Calculated properties

With DFT (LDA), we obtain for the (110) surface of Zr6C5 [C2/m] (4.7 Å film) an electron work function of 2.31 eV.